Calculated properties

## ordered AlAs₀.₅Sb₀.₅ in Pmn2₁, at 1.5 GPa
r2SCAN results
volume: 25.5 Å³/atom